DFT results

r2SCAN+D3(BJ) gives silicon monosulfide (#36) (+3% (010) biaxial strain) (remark: without LO-TO splitting) an ω<sub>max</sub>(Γ) of 573 1/cm.
HSE06 gives RuPt2CuAl2 (P-4m2) (remark: without LO-TO splitting) an ω<sub>max</sub>(Γ) of 342 1/cm.